Computed values

| Formula | Method | Remark | Thermodynamic threshold energy at 0 K [eV] |
|---|---|---|---|
| gas-phase dissociative ionization e⁻ + NiCl2(SMe2) → NiCl(SMe2) + Cl⁺ + 2 e⁻ | r2SCAN-D4//ωB97X-D3(BJ) | not checked against measurements; the double hybrid and the other functionals disagree | 16.47 |
| the gas-phase dissociative ionization e⁻ + SiCl2(NH2) → SiCl(NH2) + Cl⁺ + 2 e⁻ | CCSD(T)//ωB97X-D3(BJ) | not checked against measurements | 15.54 |